Relaxed structures from a DFT study of Rh(C2H4)2(acac) adsorbed on Rh(111) precovered with 10.2 O per nm²

They can include metastable forms and reference structures, such as a clean host or a free molecule. Learned potentials proposed many of the starting structures, and made any amorphous part.

A slab (C9H15O18Rh101), relaxed in rev-vdW-DF2 with the first 50 atoms held:
143
Lattice="13.4753 0 0 -6.7377 11.67 0 0 0 25" pbc="T T F"
Rh 0 1.556 6
Rh 2.695 1.556 6
Rh 5.39 1.556 6
Rh 8.085 1.556 6
Rh 10.78 1.556 6
Rh -1.347 3.89 6
Rh 1.348 3.89 6
Rh 4.043 3.89 6
Rh 6.738 3.89 6
Rh 9.433 3.89 6
Rh -2.695 6.224 6
Rh 0 6.224 6
Rh 2.695 6.224 6
Rh 5.39 6.224 6
Rh 8.085 6.224 6
Rh -4.043 8.558 6
Rh -1.347 8.558 6
Rh 1.348 8.558 6
Rh 4.043 8.558 6
Rh 6.738 8.558 6
Rh -5.39 10.892 6
Rh -2.695 10.892 6
Rh 0 10.892 6
Rh 2.695 10.892 6
Rh 5.39 10.892 6
Rh 1.348 0.778 8.2
Rh 4.043 0.778 8.2
Rh 6.738 0.778 8.2
Rh 9.433 0.778 8.2
Rh 12.128 0.778 8.2
Rh 0 3.112 8.2
Rh 2.695 3.112 8.2
Rh 5.39 3.112 8.2
Rh 8.085 3.112 8.2
Rh 10.78 3.112 8.2
Rh -1.347 5.446 8.2
Rh 1.348 5.446 8.2
Rh 4.043 5.446 8.2
Rh 6.738 5.446 8.2
Rh 9.433 5.446 8.2
Rh -2.695 7.78 8.2
Rh 0 7.78 8.2
Rh 2.695 7.78 8.2
Rh 5.39 7.78 8.2
Rh 8.085 7.78 8.2
Rh -4.043 10.114 8.2
Rh -1.347 10.114 8.2
Rh 1.348 10.114 8.2
Rh 4.043 10.114 8.2
Rh 6.738 10.114 8.2
Rh 2.697 4.672 10.313
Rh 5.376 4.67 10.349
Rh 10.775 4.662 10.337
Rh 8.096 0.009 10.365
Rh 10.777 0.001 10.394
Rh -1.347 2.334 10.381
Rh 1.343 2.328 10.386
Rh 4.04 2.326 10.378
Rh 6.737 2.342 10.392
Rh 9.43 2.336 10.357
Rh 0.014 4.677 10.353
Rh 8.086 4.674 10.37
Rh -1.363 7.01 10.378
Rh 1.356 6.999 10.412
Rh 4.052 7.005 10.372
Rh 6.739 7.01 10.402
Rh 9.429 7.005 10.416
Rh -5.383 9.345 10.367
Rh -2.699 9.335 10.377
Rh -0.012 9.344 10.374
Rh 2.69 9.321 10.364
Rh 5.39 9.333 10.398
Rh -4.045 11.658 10.365
Rh -1.346 11.659 10.372
Rh 6.725 11.667 10.351
Rh -1.289 3.89 12.529
Rh 1.368 3.904 12.541
Rh 6.649 3.904 12.548
Rh 2.713 1.568 12.597
Rh 5.388 1.62 12.633
Rh 8.109 1.628 12.635
Rh 10.738 1.624 12.614
Rh -0.013 1.653 12.649
Rh 4.01 3.884 12.554
Rh 9.423 3.854 12.63
Rh 0.016 6.213 12.637
Rh 1.309 8.535 12.635
Rh 4.035 8.51 12.618
Rh 6.759 8.563 12.618
Rh -0.005 10.947 12.632
Rh 2.683 10.883 12.622
Rh -2.665 6.179 12.658
Rh 2.669 6.192 12.703
Rh 5.372 6.221 12.662
Rh -3.987 8.587 12.657
Rh -1.389 8.579 12.69
Rh -5.381 10.938 12.654
Rh -2.681 10.876 12.682
Rh 8.061 6.169 12.806
Rh 5.372 10.939 12.796
O 1.356 0.889 13.848
O 1.319 10.117 13.842
O 4.051 0.828 13.866
O 6.755 0.874 13.866
O 12.079 0.945 13.888
O 9.443 2.336 13.943
O 2.665 4.537 13.879
O -1.282 5.321 13.861
O 9.496 5.375 13.892
O 4.035 7.011 13.892
O -0.009 7.756 13.881
O 8.114 7.835 13.864
O 3.978 10.057 13.869
O 6.784 10.092 13.869
O 6.608 5.289 13.978
O -2.698 9.355 13.98
H 5.649 2.633 15.527
H 4.274 3.881 15.51
H 8.774 4.305 15.657
H 7.811 2.77 16.035
C 5.1 3.417 16.054
H 2.56 7.37 16.138
H 3.255 9.028 16.075
H -4.351 8.615 16.173
H -5.596 9.909 16.23
C 8.107 3.776 16.339
H 5.598 9.363 16.369
C 4.671 7.452 16.52
C 5.792 8.295 16.458
Rh 6.386 5.044 16.617
O 4.702 6.167 16.586
O 7.567 6.694 16.647
C 7.137 7.904 16.566
C 3.293 8.055 16.581
C 8.206 8.958 16.667
C 5.146 3.505 17.446
H 3.018 8.207 17.638
C 8.037 4.173 17.674
H -5.038 9.123 17.733
H 5.727 2.786 18.026
H 4.355 4.027 17.99
H 8.63 5.022 18.022
H 7.686 3.491 18.451

A slab (C9H15O18Rh101, net moment 0.3 μB), relaxed in rev-vdW-DF2 with the first 50 atoms held:
143
Lattice="13.4753 0 0 -6.7377 11.67 0 0 0 25" pbc="T T F"
Rh 0 1.556 6
Rh 2.695 1.556 6
Rh 5.39 1.556 6
Rh 8.085 1.556 6
Rh 10.78 1.556 6
Rh -1.347 3.89 6
Rh 1.348 3.89 6
Rh 4.043 3.89 6
Rh 6.738 3.89 6
Rh 9.433 3.89 6
Rh -2.695 6.224 6
Rh 0 6.224 6
Rh 2.695 6.224 6
Rh 5.39 6.224 6
Rh 8.085 6.224 6
Rh -4.043 8.558 6
Rh -1.347 8.558 6
Rh 1.348 8.558 6
Rh 4.043 8.558 6
Rh 6.738 8.558 6
Rh -5.39 10.892 6
Rh -2.695 10.892 6
Rh 0 10.892 6
Rh 2.695 10.892 6
Rh 5.39 10.892 6
Rh 1.348 0.778 8.2
Rh 4.043 0.778 8.2
Rh 6.738 0.778 8.2
Rh 9.433 0.778 8.2
Rh 12.128 0.778 8.2
Rh 0 3.112 8.2
Rh 2.695 3.112 8.2
Rh 5.39 3.112 8.2
Rh 8.085 3.112 8.2
Rh 10.78 3.112 8.2
Rh -1.347 5.446 8.2
Rh 1.348 5.446 8.2
Rh 4.043 5.446 8.2
Rh 6.738 5.446 8.2
Rh 9.433 5.446 8.2
Rh -2.695 7.78 8.2
Rh 0 7.78 8.2
Rh 2.695 7.78 8.2
Rh 5.39 7.78 8.2
Rh 8.085 7.78 8.2
Rh -4.043 10.114 8.2
Rh -1.347 10.114 8.2
Rh 1.348 10.114 8.2
Rh 4.043 10.114 8.2
Rh 6.738 10.114 8.2
Rh 8.088 0.014 10.335
Rh 2.682 4.667 10.347
Rh 5.373 4.665 10.35
Rh 4.051 6.991 10.34
Rh -0.006 0.009 10.351
Rh 10.783 -0.001 10.379
Rh 1.342 2.333 10.396
Rh 4.034 2.326 10.384
Rh 6.733 2.342 10.384
Rh 9.432 2.338 10.356
Rh 12.123 2.337 10.397
Rh -2.692 4.661 10.365
Rh 0.009 4.682 10.363
Rh 8.091 4.671 10.366
Rh -4.042 7.013 10.411
Rh -1.358 7.017 10.377
Rh 1.358 6.997 10.409
Rh 6.745 7.006 10.387
Rh -5.379 9.342 10.37
Rh -2.696 9.338 10.386
Rh -0.011 9.345 10.379
Rh 2.698 9.32 10.355
Rh 5.392 9.334 10.384
Rh -4.046 11.657 10.368
Rh -1.349 11.659 10.38
Rh 6.649 3.902 12.544
Rh 4.037 8.522 12.532
Rh 2.718 10.858 12.524
Rh 2.706 1.545 12.602
Rh 5.396 1.619 12.636
Rh 8.084 1.635 12.632
Rh 10.688 1.551 12.621
Rh 9.441 3.827 12.637
Rh -1.332 3.905 12.619
Rh 1.384 3.931 12.639
Rh 4.013 3.877 12.551
Rh -2.706 6.227 12.613
Rh 0.029 6.285 12.632
Rh 1.375 8.58 12.621
Rh 6.732 8.556 12.593
Rh -5.421 10.868 12.65
Rh 5.292 10.854 12.646
Rh 2.7 6.221 12.726
Rh 5.355 6.239 12.66
Rh -3.965 8.602 12.692
Rh -1.375 8.623 12.707
Rh -2.677 10.87 12.695
Rh 0.05 10.934 12.667
Rh -0.05 1.547 12.803
Rh 8.059 6.161 12.767
O -1.329 5.483 13.83
O 8.094 7.829 13.843
O 6.641 10.066 13.849
O 11.953 0.732 13.888
O 1.408 0.76 13.863
O 4.059 0.824 13.859
O 6.755 0.86 13.865
O 0.016 3.197 13.871
O 2.778 4.589 13.911
O 6.618 5.32 13.9
O 9.483 5.367 13.871
O 4.041 7.142 13.915
O 0.032 7.821 13.866
O 1.483 10.152 13.86
O 9.418 2.313 13.956
O -2.674 9.371 14.107
H -2.299 6.912 15.554
H -4.598 10.931 15.579
H -4.119 7.197 15.768
H -5.274 9.216 15.774
H 1.69 8.11 15.931
H 5.163 2.088 15.966
C -3.112 7.299 16.174
C -4.675 10.027 16.188
H 6.902 1.999 16.414
H 2.481 9.641 16.435
O -0.685 8.82 16.512
Rh -2.63 9.385 16.511
C 0.315 9.629 16.549
O -2.137 11.349 16.52
C 5.804 0.134 16.554
C 5.895 1.633 16.647
C 1.654 8.95 16.637
C 0.237 11.03 16.557
H 1.182 11.573 16.557
C -2.904 7.501 17.535
C -4.39 10.088 17.549
H 1.775 8.533 17.65
H 5.629 1.943 17.671
H -1.931 7.284 17.98
H -4.083 11.032 18.004
H -3.744 7.543 18.228
H -4.776 9.334 18.235

A slab (C9H15O18Rh101), relaxed in rev-vdW-DF2 with the first 50 atoms held:
143
Lattice="13.4753 0 0 -6.7377 11.67 0 0 0 25" pbc="T T F"
Rh 0 1.556 6
Rh 2.695 1.556 6
Rh 5.39 1.556 6
Rh 8.085 1.556 6
Rh 10.78 1.556 6
Rh -1.347 3.89 6
Rh 1.348 3.89 6
Rh 4.043 3.89 6
Rh 6.738 3.89 6
Rh 9.433 3.89 6
Rh -2.695 6.224 6
Rh 0 6.224 6
Rh 2.695 6.224 6
Rh 5.39 6.224 6
Rh 8.085 6.224 6
Rh -4.043 8.558 6
Rh -1.347 8.558 6
Rh 1.348 8.558 6
Rh 4.043 8.558 6
Rh 6.738 8.558 6
Rh -5.39 10.892 6
Rh -2.695 10.892 6
Rh 0 10.892 6
Rh 2.695 10.892 6
Rh 5.39 10.892 6
Rh 1.348 0.778 8.2
Rh 4.043 0.778 8.2
Rh 6.738 0.778 8.2
Rh 9.433 0.778 8.2
Rh 12.128 0.778 8.2
Rh 0 3.112 8.2
Rh 2.695 3.112 8.2
Rh 5.39 3.112 8.2
Rh 8.085 3.112 8.2
Rh 10.78 3.112 8.2
Rh -1.347 5.446 8.2
Rh 1.348 5.446 8.2
Rh 4.043 5.446 8.2
Rh 6.738 5.446 8.2
Rh 9.433 5.446 8.2
Rh -2.695 7.78 8.2
Rh 0 7.78 8.2
Rh 2.695 7.78 8.2
Rh 5.39 7.78 8.2
Rh 8.085 7.78 8.2
Rh -4.043 10.114 8.2
Rh -1.347 10.114 8.2
Rh 1.348 10.114 8.2
Rh 4.043 10.114 8.2
Rh 6.738 10.114 8.2
Rh -0.006 0.009 10.35
Rh 8.088 0.014 10.334
Rh 2.682 4.667 10.346
Rh 5.373 4.665 10.348
Rh 4.051 6.993 10.339
Rh 10.784 -0.001 10.379
Rh 1.345 2.329 10.404
Rh 4.033 2.324 10.383
Rh 6.729 2.34 10.392
Rh 9.431 2.339 10.356
Rh 12.123 2.338 10.393
Rh -2.692 4.66 10.366
Rh 0.01 4.682 10.366
Rh 8.091 4.67 10.369
Rh -4.04 7.008 10.401
Rh -1.358 7.014 10.373
Rh 1.358 7 10.41
Rh 6.745 7.006 10.389
Rh -5.38 9.343 10.364
Rh -2.695 9.342 10.386
Rh -0.008 9.347 10.374
Rh 2.699 9.322 10.357
Rh 5.393 9.335 10.387
Rh -4.047 11.656 10.369
Rh -1.348 11.66 10.382
Rh 4.015 3.878 12.549
Rh 6.652 3.906 12.542
Rh 4.039 8.525 12.533
Rh 2.719 10.861 12.527
Rh 2.738 1.542 12.613
Rh 8.085 1.637 12.633
Rh 10.69 1.553 12.617
Rh 9.439 3.833 12.643
Rh -1.333 3.91 12.622
Rh 1.381 3.931 12.636
Rh -2.709 6.222 12.618
Rh 0.03 6.293 12.638
Rh 1.372 8.583 12.635
Rh 6.74 8.552 12.604
Rh -5.426 10.863 12.641
Rh 5.379 1.619 12.653
Rh 2.7 6.228 12.715
Rh 5.354 6.237 12.66
Rh -3.992 8.58 12.657
Rh -1.364 8.608 12.68
Rh -2.681 10.886 12.708
Rh 0.049 10.935 12.659
Rh 5.296 10.853 12.65
Rh -0.057 1.559 12.78
Rh 8.055 6.176 12.787
O 1.4 0.764 13.828
O -1.329 5.484 13.83
O 11.96 0.737 13.885
O 6.749 0.86 13.852
O 0.017 3.194 13.875
O 2.773 4.605 13.901
O 6.613 5.317 13.905
O 9.481 5.373 13.882
O 4.042 7.141 13.91
O 0.03 7.825 13.884
O 8.098 7.839 13.867
O 6.648 10.069 13.854
O 1.484 10.163 13.863
O 4.061 0.818 13.966
O 9.426 2.313 13.955
O -2.689 9.345 13.964
H -3.952 10.296 15.574
H 3.354 3.155 15.653
H 1.828 2.111 15.756
H 7.383 3.834 15.793
H 0.349 9.017 16.069
H -5.209 11.546 16.103
C 2.765 2.428 16.215
C -4.273 11.029 16.318
O 5.577 2.155 16.432
H 8.77 2.873 16.407
O -1.287 10.918 16.435
Rh 4.098 0.764 16.533
C 6.834 1.899 16.531
C 7.405 0.62 16.639
C 7.713 3.118 16.56
H 1.814 9.902 16.607
C -0.018 11.065 16.59
H 8.49 0.573 16.726
C 0.736 9.775 16.762
H 7.595 3.62 17.535
C 2.983 2.263 17.582
C -3.769 10.961 17.616
H 0.564 9.405 17.787
H -3.042 10.19 17.88
H 3.735 2.865 18.099
H 2.21 1.827 18.217
H -4.305 11.412 18.453

A slab (C9H15O18Rh101), relaxed in rev-vdW-DF2 with the first 50 atoms held:
143
Lattice="13.4753 0 0 -6.7377 11.67 0 0 0 25" pbc="T T F"
Rh 0 1.556 6
Rh 2.695 1.556 6
Rh 5.39 1.556 6
Rh 8.085 1.556 6
Rh 10.78 1.556 6
Rh -1.347 3.89 6
Rh 1.348 3.89 6
Rh 4.043 3.89 6
Rh 6.738 3.89 6
Rh 9.433 3.89 6
Rh -2.695 6.224 6
Rh 0 6.224 6
Rh 2.695 6.224 6
Rh 5.39 6.224 6
Rh 8.085 6.224 6
Rh -4.043 8.558 6
Rh -1.347 8.558 6
Rh 1.348 8.558 6
Rh 4.043 8.558 6
Rh 6.738 8.558 6
Rh -5.39 10.892 6
Rh -2.695 10.892 6
Rh 0 10.892 6
Rh 2.695 10.892 6
Rh 5.39 10.892 6
Rh 1.348 0.778 8.2
Rh 4.043 0.778 8.2
Rh 6.738 0.778 8.2
Rh 9.433 0.778 8.2
Rh 12.128 0.778 8.2
Rh 0 3.112 8.2
Rh 2.695 3.112 8.2
Rh 5.39 3.112 8.2
Rh 8.085 3.112 8.2
Rh 10.78 3.112 8.2
Rh -1.347 5.446 8.2
Rh 1.348 5.446 8.2
Rh 4.043 5.446 8.2
Rh 6.738 5.446 8.2
Rh 9.433 5.446 8.2
Rh -2.695 7.78 8.2
Rh 0 7.78 8.2
Rh 2.695 7.78 8.2
Rh 5.39 7.78 8.2
Rh 8.085 7.78 8.2
Rh -4.043 10.114 8.2
Rh -1.347 10.114 8.2
Rh 1.348 10.114 8.2
Rh 4.043 10.114 8.2
Rh 6.738 10.114 8.2
Rh 8.088 0.013 10.338
Rh 2.683 4.667 10.347
Rh 5.373 4.664 10.349
Rh 4.051 6.991 10.34
Rh -0.006 0.009 10.354
Rh 10.783 -0.001 10.381
Rh 1.343 2.333 10.395
Rh 4.035 2.325 10.386
Rh 6.735 2.341 10.384
Rh 9.431 2.336 10.357
Rh 12.124 2.336 10.396
Rh -2.691 4.662 10.366
Rh 0.01 4.683 10.362
Rh 8.092 4.67 10.363
Rh -4.041 7.013 10.407
Rh -1.357 7.017 10.376
Rh 1.359 6.999 10.409
Rh 6.745 7.006 10.385
Rh -5.38 9.343 10.367
Rh -2.695 9.339 10.382
Rh -0.011 9.345 10.383
Rh 2.697 9.321 10.357
Rh 5.39 9.335 10.382
Rh -4.046 11.658 10.368
Rh -1.349 11.659 10.381
Rh 4.015 3.876 12.55
Rh 6.651 3.901 12.542
Rh 4.036 8.522 12.533
Rh 2.717 10.855 12.531
Rh 2.7 1.547 12.599
Rh 10.69 1.549 12.621
Rh 5.411 1.621 12.636
Rh 8.084 1.633 12.647
Rh 9.444 3.826 12.629
Rh -1.33 3.901 12.612
Rh 1.384 3.932 12.639
Rh -2.705 6.232 12.616
Rh 0.031 6.288 12.626
Rh 1.371 8.582 12.633
Rh 6.726 8.562 12.585
Rh 2.702 6.222 12.727
Rh 5.357 6.237 12.654
Rh -3.973 8.599 12.682
Rh -1.386 8.623 12.712
Rh -5.421 10.865 12.663
Rh -2.679 10.864 12.688
Rh 0.05 10.937 12.674
Rh 5.294 10.852 12.652
Rh -0.048 1.546 12.806
Rh 8.058 6.158 12.755
O 4.069 0.831 13.837
O -1.325 5.482 13.817
O 8.09 7.827 13.821
O 11.954 0.732 13.89
O 1.41 0.761 13.868
O 6.754 0.859 13.888
O 0.014 3.198 13.873
O 2.778 4.588 13.909
O 6.621 5.321 13.9
O 9.482 5.369 13.863
O 4.05 7.138 13.913
O 0.026 7.815 13.87
O 6.643 10.062 13.859
O 1.484 10.154 13.871
O 9.427 2.322 13.957
O -2.717 9.375 14.096
H -0.365 9.091 15.6
H -4.287 11.439 15.785
H -0.653 10.891 15.932
H 6.271 8.512 15.954
H 4.159 0.374 16.139
H -1.593 5.002 16.131
H 6.305 6.718 16.1
H 10.263 4.253 16.341
C -0.752 9.858 16.273
C -3.417 11.418 16.446
O -2.313 7.379 16.47
C 6.676 7.662 16.519
C 8.18 7.72 16.512
O -4.807 8.91 16.504
H 8.351 5.602 16.573
C -3.156 6.408 16.552
C 8.921 6.53 16.562
Rh -2.832 9.344 16.596
C -2.536 5.044 16.689
H 6.318 7.747 17.558
C -0.946 9.557 17.618
H -2.311 4.867 17.753
C -3.549 10.999 17.767
H -0.716 8.557 17.992
H -4.52 10.672 18.146
H -0.986 10.346 18.37
H -2.823 11.297 18.525
